Calculated properties

- Dy3InS6 (Pnnm, No. 58): r2SCAN (remark: 4f levels left out) distance to the convex hull 5 meV per atom, calculated density 6.21 g cm⁻³
- LaAcInN3 (P21/m): r2SCAN In quadrupolar coupling constant CQ (absolute value) 178 MHz, highest nuclear quadrupole resonance frequency of indium 28.9 MHz, main component Vzz of the EFG tensor at Ac 9.34 ×10²¹ V/m², asymmetry parameter of the electric field gradient at Ac 0.69
- Na4Er3YSe8 (R-3m, No. 166): r2SCAN+rVV10 shifted to the HSE06 gap refractive index at 589 nm (E ⊥ c) 2.57, refractive index along the c axis at 589 nm 2.39
- Sr3CoRuO6 (C2/c, No. 15): r2SCAN+U mean net atomic charge of Sr from Bader analysis 1.59 e, mean net atomic charge of Co from Bader analysis 1.29 e, mean net atomic charge of Ru from Bader analysis 1.73 e, mean net atomic charge of O from Bader analysis -1.30 e
- Mg2CrTa2O8 (P-1, No. 2): r2SCAN+U electron mass 15° off the [110] direction 4.8 m_0, electron mass 20° off the [1−10] direction 8.6 m_0, electron mass 3° off the [011] direction 14 m_0
- MnNiPd2 (I4/mmm): r2SCAN formation energy -0.25 eV/atom
- Ag3InTiSe4 (P-43m, No. 215): r2SCAN+rVV10 calculated minimum direct energy gap 1.83 eV
- Ba5Ga2Al3Sn (P-6m2): r2SCAN formation energy -0.54 eV/atom
- Dy3Cu3Sb4 (I-43d, No. 220): HSE06 (remark: 4f levels left out) calculated VBM–CBM gap 0.60 eV
- YNiSn2 (Cmcm, No. 63): r2SCAN real part of the dielectric function at 633 nm 3.3, dielectric loss factor ε″ at 633 nm wavelength 21
- SrFeCr2O8 (C2/m, No. 12): r2SCAN+U C46 -15.2 GPa
- Ti4N5 (I4/m): r2SCAN real part of the dielectric function at 633 nm 12, dielectric loss factor ε″ at 633 nm wavelength 11
- calcium bismuth tantalate (C2/m, No. 12): r2SCAN Bi quadrupolar coupling constant CQ (absolute value) 522 MHz, highest nuclear quadrupole resonance frequency of bismuth 87.0 MHz, main component Vzz of the EFG tensor at Ta -11.1 ×10²¹ V/m², asymmetry parameter of the electric field gradient at Ta 0.35, Ta quadrupolar coupling constant CQ (absolute value) 852 MHz, highest nuclear quadrupole resonance frequency of tantalum 180 MHz
- VRh4Zn3 (Pmmm, No. 47): r2SCAN real part of the dielectric function at 633 nm 1.1, dielectric loss factor ε″ at 633 nm wavelength 34
- Fr2PbCl4 (I4/mmm, No. 139): r2SCAN shifted to the HSE06 gap + SOC long-wavelength refractive index 1.84, ion-clamped dielectric constant 3.39, 589 nm refractive index 1.97, static electronic birefringence 0.057, double refraction for 589 nm light 0.152, lowest photon energy with direct absorption coefficient α_dir ≥ 1 μm⁻¹ 2.38 eV
- Co4(SeO3)3Cl2 (Pnma): r2SCAN+U net spin moment 0.00 μB per atom
- FeCrO4F (C2/c, No. 15): r2SCAN+U shifted to the HSE06 gap refractive index along the c axis at 589 nm 2.23, real part of the refractive index for E ∥ b at 589 nm 2.33, refractive index at 589 nm normal to the bc plane 2.44
- La6Rh3Ag (P21/m, No. 11): r2SCAN main component Vzz of the EFG tensor at Ag -4.39 ×10²¹ V/m², asymmetry parameter of the electric field gradient at Ag 0.61
- SrCu5Zn7 (Imm2, No. 44): r2SCAN real part of the dielectric function at 633 nm -17, dielectric loss factor ε″ at 633 nm wavelength 13
- Mg30FeNbO32 (P4/mmm, No. 123): r2SCAN+U electron effective mass mn* (density of states) 11 m_0, CB effective density of states at 300 K 8.6e+20 cm^-3, separation between the lowest conduction band and the next one of the same spin 0.10 eV, energy of the opposite-spin conduction band minimum above the CBM 0.21 eV, density-of-states mass md* for holes 21 m_0, Nv at 300 K 2.4e+21 cm^-3
- Ra2CrF6 (Cmce): r2SCAN+U electron m* (∥ c) 7.2 m_0, me*[010] 7.3 m_0, electron effective mass me* along the a direction 14 m_0
- Y2Al3 (Immm, No. 71): r2SCAN real part of the dielectric function at 633 nm -0.42, dielectric loss factor ε″ at 633 nm wavelength 21
- C14H9CuN6S (Ama2, No. 40): r2SCAN+rVV10 energy offset between the first and second valence bands 0.00 eV
- UReB4 (Cmmm, No. 65): r2SCAN bulk elastic modulus 254 GPa